We ran phonons at Γ and the response to a field (r²SCAN+U) on Ca2 O8 W3 [Cm, No. 8] and found that its static relative permittivity supplied to AMSET is 13.2 and its effective polar-optical-phonon (POP) energy is 66 meV.
We ran HSE06 on lutetia [C2/c, No. 15] and found that its magnetization M is 0.00 μB per atom.